At the AM05 level, the CoCu(11-20) surface (R-3m, #166) (film thickness 7.4 Å) shows a density of electronic states g(E) within roughly 0.2 eV on either side of the Fermi level of 1.089 states/eV per atom, a spin polarization ratio near the Fermi energy of -68.97 % and a maximum local spin moment of 1.804 μB.
According to GGA-PBE, F substituting for O (next to 2 Ru and 1 W) in WRuO4 (Cmmm) (under -2% of biaxial strain in the (010) plane ({110} on the underlying tetragonal axes), 1 in 16) has a substitutional energy of 0.34 eV.
At the HSE level, the calcium hydride(110) surface (Fm-3m, #225) (film thickness 22.8 Å) shows a conduction band minimum below the vacuum level of 1.84 eV.
According to LDA+SOC, a two-dimensional crystal of MoSeTe (P6<sub>3</sub>mc, #186) (1L nanosheet) (remark: doubtful) has a conduction band minimum below the vacuum level of 3.76 eV.
According to r2SCAN+D3(BJ), the neutral point defect V<sub>Te</sub> (next to 2 Hf and 1 Ti) in a sheet of ordered Hf<sub>0.5</sub>Ti<sub>0.5</sub>Te<sub>2</sub> (36 atoms/cell) has a calculated HOMO-LUMO gap of 0.000 eV.
According to GGA-PBE, the neutral point defect Al<sub>i</sub> in GaAl<sub>2</sub>AsSb<sub>2</sub> (P1, #1) (24 atoms/cell) has a maximum displacement of a host atom from its unrelaxed position of 2.497 Å.
According to PET-OMat-S+D3(BJ) (machine-learned potential), the point defect P<sub>Se</sub> (4-fold site) in potassium tetraselenoantimonate (R3c, #161) (sublattice concentration 1/16) has a substitutional energy of 2.36 eV.
According to GGA-PBEsol, the (010) surface of TiNb2N3 (Cmcm) (15.3 Å film) has a specific surface energy of 2.42 J m⁻².